* Ru$_2$LaBaGe$_2$ in No. 99: vdW-DF-C09 V/N 23.4 Å³ per atom
* RbMgAgTe2 in I-4m2, -0.5% uniaxial strain along [001]: DFT (LDA) calculated min. direct gap 1.527 eV
* WRuIr2 in Amm2: DFT (PBEsol) average DOS within approximately ±0.2 eV of the Fermi level 0.415 states/eV per atom, isotropic shear modulus μ (Hill approximation) 226.5 GPa, E$_{VRH}$ 565.8 GPa, ν$_H$ 0.249, longitudinal wave speed c$_L$ in a polycrystal 5.870 km s⁻¹, polycrystalline transverse sound velocity 3.393 km s⁻¹
* Ta$_3$Ti$_3$Si$_4$ in No. 38: PET-OMAD-S (machine-learned potential) K$_0$ 173 GPa
* ordered Rb$_{0.5}$Cs$_{0.5}$IO$_3$ in No. 6: LAK calculated min. direct gap 3.609 eV
* BeHg3TeS3 in R3m, -0.8% uniaxial strain along [1-100]: DFT (PBEsol) calculated min. direct gap 0.435 eV
* Nb2Si in I4/mcm: DFT (PBEsol) heat of formation -0.63 eV/atom
* Ga$_3$SbN$_3$As in No. 156, in the Ga$_3$AlN$_3$As lattice: DFT (r2SCAN) (remark: without LO-TO splitting) highest Γ-point phonon frequency 626 cm-1
* Cu$_2$HgSiS$_2$Se$_2$ in No. 42: DFT (PBEsol) V/N 20.4 Å³ per atom
* CaSrZnN2 in I4mm: PET-OMat-S (machine-learned potential) elastic stiffness coefficient c$_{44}$ 28.15 GPa, ν$_H$ 0.264, longitudinal wave speed c$_L$ in a polycrystal 5.522 km s⁻¹, polycrystalline transverse sound velocity 3.125 km s⁻¹, θ$_D$ from the mean sound velocity 394.6 K
* AgCuNb in No. 194: DFT (PBEsol) heat of formation 0.11 eV/atom
* NaGaSiO4 in I-4: revTPSS (remark: doubtful: it includes the strain energy of another functional's geometry) heat of formation -2.29 eV/atom
* CdSnTe$_2$ in No. 156: HSEsol calculated band gap E$_g$ 0.38 eV
* Pb$_6$SSe$_4$Te in No. 156: hybrid DFT (HSE06) calculated band gap E$_g$ 0.83 eV
* V$_3$S$_2$ in No. 139, in the Ta$_3$S$_2$ lattice: vdW-DF2 average DOS within approximately ±0.2 eV of the Fermi level 1.105 states/eV per atom
* SnSi$_5$ in No. 119: TASK calculated min. direct gap 0.699 eV
* GaBiSbInO6 in R3, at 2 GPa: hybrid DFT (HSE06) V/N 13.5 Å³ per atom
* Pt$_2$TiS$_3$Se$_3$ in No. 156: optB88-vdW heat of formation -0.74 eV/atom
* Cd$_3$Zr$_2$ in No. 129: MACE-MPA-0 (machine-learned potential) (remark: without LO-TO splitting) highest Γ-point phonon frequency 174 cm-1
* Ga$_2$SiTe in No. 122, ε_[001] = -1%, uniaxial: DFT (r2SCAN) calculated min. direct gap 1.208 eV
* ScRu6P4 in P-6m2: DFT (r2SCAN) resistivity ρ at 300 K 47.9 μΩ-cm
* SnMgF$_6$ in No. 225: DFT (PBEsol) electron band mass 0.61 m₀
* GaCaH$_5$ in No. 216: DFT (PBEsol) calculated band gap E$_g$ 2.42 eV
* Ni$_2$NbCd in No. 123, in the CdNbPt$_2$ lattice: DFT (r2SCAN) (remark: without LO-TO splitting) highest Γ-point phonon frequency 195 cm-1
* ordered Cd$_3$BeSe$_{2.5}$Te$_{1.5}$ in No. 156: PET-OMat-S+D3(BJ) (machine-learned potential) elastic stiffness coefficient c$_{44}$ 12.40 GPa, ν$_H$ 0.370, longitudinal wave speed c$_L$ in a polycrystal 3.479 km s⁻¹, polycrystalline transverse sound velocity 1.579 km s⁻¹, θ$_D$ from the mean sound velocity 175.3 K
* Ni2Pt2Al in C2/m: DFT (r2SCAN) θ$_D$ from the mean sound velocity 319.6 K
* InAl3Sb4 in Pmm2: DFT (PBEsol) lowest Γ-point phonon frequency excluding acoustic modes (imaginary reported as negative) 43.31 cm-1
* BaCaF4 in Cmcm: DFT (PBEsol) lowest Γ-point phonon frequency excluding acoustic modes (imaginary reported as negative) -90.12 cm-1, mean high-frequency relative permittivity 2.229, n$_∞$ (orientational average) 1.493
* Cd4SSe2Te in Cmmm: DFT (PBEsol) K$_0$ 69 GPa
* CaB$_2$S$_4$ in No. 66: DFT (r2SCAN) V/N 18.0 Å³ per atom
* Al$_4$In$_3$P$_7$ in No. 160, ε_[1$\bar{1}$00] = +2.4%, uniaxial: hybrid DFT (HSE06) calculated band gap E$_g$ 1.90 eV
* H2InBr5 in P1, on the lattice of H2GaBr5: r²SCAN+D3(BJ) calculated band gap E$_g$ 3.22 eV